DFT results

r2SCAN+rVV10 on rev-vdW-DF2 geometries gives an ordered monolayer of the thiol C7H8S (R-SH → RS* + ½ H2, R = benzyl) on adsorbate-free Al(111) surface (remark: not checked against measurements; a thicker slab binds a little more weakly; a small difference, which magnifies errors) a reaction energy per added molecule (on going from 3.63 to 4.15 per nm², negative if favourable) of -1.4 eV and a reaction energy per added molecule (on going from 4.15 to 4.84 per nm², negative if favourable) of -1.5 eV.
ωB97X-D3(BJ) predicts that gaseous NbPhCl4⁻ (doublet, anion of: tetrachloro(phenyl)niobium) has a lowest Hirshfeld spin population on one Cl atom of 0.01 and a highest Hirshfeld spin population on one Cl atom of 0.06.